Calculated properties

Crystal  Symmetry  Case  Theory  Integrated spin density summed over all Co sites [electrons]  Integrated spin density summed over all Hf sites [electrons]  Integrated spin density summed over all O sites [electrons]  Integrated spin density summed over all Si sites [electrons]
HfSiO4  I41/amd  Co on Hf's site, charge -2, spin 3/2, about Cs symmetry  DD-PBE0 on HSE06 geometries  2.81  0.00  0.17  0.01